First-principles data

## PuNi5 [P6/mmm]
r2SCAN+SOC results
maximum absolute site-resolved orbital moment m_orb: 1.766 μB

## tetragonal MoO2
PBEsol+SOC results
maximum absolute site-resolved orbital moment m_orb: 0.067 μB

## CsVCl3 [P63/mmc], +1.5% biaxial strain in the (0001) plane
AM05+U+SOC results
maximum absolute site-resolved orbital moment m_orb: 0.038 μB

## Ag2Cu2O3 [I41/amd], at 9 GPa
PBEsol+SOC results
maximum absolute site-resolved orbital moment m_orb: 0.004 μB

## OsRuFe2P4 [Pm]
r2SCAN+SOC results
maximum absolute site-resolved orbital moment m_orb: 0.004 μB

## ScMn2 [Fd-3m]
PBEsol+SOC results
maximum absolute site-resolved orbital moment m_orb: 0.005 μB

## PrNi5 [P6/mmm], +0.8% biaxial strain in the (0001) plane
PBEsol+SOC results
maximum absolute site-resolved orbital moment m_orb: 1.194 μB

## Sr3Fe3Si2NbO14 [P321], UUD spin structure
PBEsol+SOC results
maximum absolute site-resolved orbital moment m_orb: 0.017 μB
relative energy ΔE (FM start = 0): -67.14 meV per Fe atom

## Co4IrAl5 [P4/mmm]
PBEsol+SOC results
maximum absolute site-resolved orbital moment m_orb: 0.010 μB

## Nb3MnFe2 [P4/mmm]
PBEsol+SOC results
maximum absolute site-resolved orbital moment m_orb: 0.027 μB